First-principles data

Crystal  Case  Method  Remark  Result
amorphous In-Zn oxide (In:Zn = 1:2)  O atom (of those within 4 Å) whose 1s level changes most at an O vacancy (charge +2)  r²SCAN with half a core hole  such values missed their lab check; a learned potential made the glass; some sites aren't minima in HSE06; some sites include a lasting rearrangement of the glass  spectral centroid E_c of the O K-edge absorption over 528–548 eV at 1 eV broadening, calibrated using the measured ZnO peak and averaged over the 3 sites with 2 In + 1 Zn coordination 538.49 eV; spectral centroid E_c of the O K-edge absorption over 528–548 eV at 1 eV broadening, calibrated using the measured ZnO peak and averaged over the 8 sites with 2 In + 2 Zn coordination 538.44 eV; spectral centroid E_c of the O K-edge absorption over 528–548 eV at 1 eV broadening, calibrated using the measured ZnO peak and averaged over the 10 sites with 1 In + 3 Zn coordination 538.53 eV; centre of gravity of the oxygen K-edge absorption spectrum over 528–548 eV, with 1 eV broadening and calibration to the measured peak of ZnO, averaged across the 5 sites with 4 Zn as bonded neighbours 538.66 eV; mean shift of the O K-edge absorption onset relative to the same atom in the defect-free structure (31 sites) -0.22 eV; shift in the O K-edge onset energy relative to the same atom in the defect-free structure, lowest value among 31 sites -0.84 eV
dissociation of Ti(cyclo[CCHCHCHCHCH])* into Ti* and cyclo[CCHCHCHCHCH]* on the Si/Ti-terminated Ti5Si3(0001) surface  -  optB88-vdW//rev-vdW-DF2  this method puts whole depositions too far uphill; the program warned about an electronic state  reaction energy E_rxn, non-interacting separate adsorbates 0.33 eV